LAK on r2SCAN geometries predicts that a Ga atom (bonded to 4 O at 1.81 to 1.88 Å) in a-InGaZnO4 at a low density of 5.24 g/cm³ (no defects, quench #8) (remark: such values missed their lab check; a learned potential made the glass) has a ⁷¹Ga quadrupolar coupling constant C_Q of 16.0 MHz.
r²SCAN predicts that a Ga atom (bonded to 5 O; 3.20 Å from the defect) at interstitial H (charge -1; as H on metal; nearest metals Zn at 1.7 Å, Ga at 1.7 Å, Zn at 3.1 Å, Ga at 3.2 Å and Zn at 3.2 Å) in amorphous Ga-Zn oxide (Ga:Zn = 5:1) (remark: such values missed their lab check; a learned potential made the glass; usually not the lowest form at this charge; includes a lasting rearrangement of the glass) has a ⁷¹Ga quadrupolar coupling constant C_Q of 13.4 MHz and an EFG tensor asymmetry of 0.68.
r²SCAN predicts that a Ga atom (bonded to 4 O; 2.37 Å from the defect) at interstitial H (charge +1; as a hydroxyl; nearest metals Ga at 2.4 Å, Ga at 2.4 Å, Ga at 2.9 Å, Ga at 3.1 Å and Ga at 3.7 Å) in a-GaZnO (Ga:Zn = 1:1) (remark: such values missed their lab check; a learned potential made the glass; the sign means little, as η is near 1) has a ⁷¹Ga quadrupolar coupling constant C_Q of -8.2 MHz and an EFG tensor asymmetry of 0.98.
HSE06 on r2SCAN geometries gives a Ga atom (bonded to 4 O; 2.78 Å from the defect) at interstitial H (charge -1; as H on metal; nearest metals In at 1.8 Å, In at 2.0 Å, Ga at 2.8 Å, In at 3.1 Å and Zn at 3.2 Å) in amorphous indium gallium zinc oxide with an atomic ratio of In:Ga:Zn = 2:2:1 (remark: such values missed their lab check; a learned potential made the glass; usually not the lowest form at this charge; the sign means little, as η is near 1) a ⁷¹Ga quadrupolar coupling constant C_Q of 8.8 MHz.